Computed values

## xenotime-type holmium orthoarsenate
DFT (r2SCAN) results
bulk modulus: 148 GPa